First-principles data

One Ar atom in glassy InGaZnO4 (at one cell's bottleneck, in a ring of 3 Ga, 1 In, 1 Zn and 5 O atoms, centred 1.09 Å from the nearest atom of the undisturbed glass, closest contact Ar to O 2.53 Å, at the transition state) was studied in r2SCAN+rVV10 (remark: a learned potential made the glass; bonds of the glass change; a lower path may be missing; the top is approximate, as no saddle converged), where its Bader charge of Ar equals -0.05 e, its largest displacement of an atom of the glass equals 1.62 Å, its strain energy of the glass equals 2.20 eV and its strain energy that stays once the gas is removed equals 0.77 eV. Within r2SCAN+rVV10, one Ar atom in amorphous Hf2Si2O5N2 (at one cell's lowest site, centred 2.4 Å from the nearest atom of the undisturbed glass, closest contact Ar to O 2.75 Å, at rest) (remark: a learned potential made the glass; the energy may include a settling of the glass) is found to have a Bader charge of Ar of -0.01 e, a largest displacement of an atom of the glass of 0.36 Å and a strain energy of the glass of 0.18 eV. one additional Ar atom incorporated in an amorphous WN matrix (in one cell, at the most stable site, with nearby atoms W 2.54, N 2.59, N 2.62, N 2.64, N 2.68, W 2.90, W 2.92, W 3.15, W 3.19 Å away) was studied in r2SCAN meta-GGA (remark: a most stable site has a host atom moved to another place, and a lower one may have been missed; a learned potential made the glass), where its Bader charge of Ar equals -0.06 e, its rough partial volume of Ar equals 12.0 Å³ and its largest displacement of a host atom (one of N) equals 1.54 Å.